{"formula": "orthorhombic Ni5LaP3", "sg": "Cmcm", "case": "r2SCAN structure, axes a < c < b", "xc": "r2SCAN + spin-orbit coupling + Boltzmann transport with a constant mean free path", "remark": "the same calculation in r2SCAN missed its lab check", "ordinary Hall effect (OHE) coefficient in a weak a-axis magnetic field at 295 K (negative for electrons) [×10⁻¹⁰ m³/C]": 2.30, "low-field Hall coefficient R_0 for H ∥ b at T = 295 K [×10⁻¹⁰ m³/C]": 0.210, "normal Hall coefficient at 295 K in a weak magnetic field parallel to c (negative for n-type conduction) [×10⁻¹⁰ m³/C]": 1.86, "orientation-averaged normal Hall coefficient at 295 K (low field, negative for n-type conduction) [×10⁻¹⁰ m³/C]": 1.46}